{"compound": "ordered W0.1875Mo0.8125", "space_group": "Amm2, orthorhombic", "system": "neutral Mo-on-W antisite (next to 7 Mo and 1 W), 32-atom supercell, Mo-rich conditions", "method": "DFT (LDA)", "remark": "doubtful: it includes the strain energy of another functional's geometry", "ΔE_f [eV]": 0.07}
{"compound": "SnMg2SiN4", "space_group": "P21, monoclinic", "system": "neutral N vacancy (site 1 of 4), supercell size: 32 atoms, reference: pure elements", "method": "MACE-MPA-0 (machine-learned potential)", "ΔE_f [eV]": 1.45}
{"compound": "NbTaMgBa3O9", "space_group": "P3m1, trigonal", "system": "neutral interstitial Ba, supercell size: 30 atoms, reference: pure elements", "method": "DFT (r2SCAN)", "ΔE_f [eV]": 8.43}
{"compound": "CuPdRhTi", "space_group": "Pmmm, orthorhombic", "system": "neutral Ti-on-Cu antisite, supercell size: 32 atoms, reference: pure elements", "method": "hybrid DFT (HSE06)", "remark": "doubtful: it includes the strain energy of another functional's geometry", "ΔE_f [eV]": 0.18}
{"compound": "Fe3PtNi4", "space_group": "I4/mmm", "system": "neutral Fe vacancy (next to 2 Fe, 8 Ni and 2 Pt), 32-atom cell, from the pure elements", "method": "r²SCAN+rVV10", "ΔE_f [eV]": 1.80}
{"compound": "In3Pd7", "space_group": "C2/m, monoclinic", "system": "neutral Pd vacancy (site 1 of 4), 30-atom supercell, Pd-rich conditions", "method": "PET-MAD-S 1.6 (machine-learned potential)", "ΔE_f [eV]": 1.32}
{"compound": "MoW4Nb3", "space_group": "P4/mmm, tetragonal", "system": "neutral W-on-Nb antisite (site 1 of 2), supercell size: 32 atoms, reference: pure elements", "method": "DFT (r2SCAN)", "ΔE_f [eV]": -0.07}
{"compound": "Sr8Sb5Te", "space_group": "I-4, tetragonal", "system": "neutral Sb vacancy (site 2 of 2), supercell size: 28 atoms, reference: pure elements", "method": "GAM", "remark": "doubtful: it includes the strain energy of another functional's geometry", "ΔE_f [eV]": 1.33}